r²SCAN+D3(BJ) predicts that a neutral Cu-on-Sb antisite (CuSb) in AgCuSbS4 (space group #74) (28-atom cell, chemical potentials of the pure elements) (remark: doubtful: it includes the strain energy of another functional's geometry) has an energy of formation of 1.50 eV.

PET-OMat-S (machine-learned potential) predicts that Sr2Pd4P3 (space group #119) has a shear modulus (VRH average) of 36.36 GPa, a Young's modulus (Voigt–Reuss–Hill average) of 96.61 GPa, an elastic constant C11 of 140.6 GPa, an elastic constant C12 of 62.03 GPa, an elastic constant C13 of 70.86 GPa and an elastic constant C33 of 159.9 GPa.

r²SCAN gives a neutral La vacancy in LaAlGeO5 (space group C2/c) (32-atom cell, from the pure elements) an energy of formation of 13.40 eV.

r²SCAN gives the (10-10) Sc2Ni3Si surface (space group #194) (8.6 Å thick film) an average nearest-neighbor distance of 2.484 Å, a height difference between the highest and lowest nuclei in the film of 7.272 Å and a minimum atomic pair distance r_min of 2.309 Å.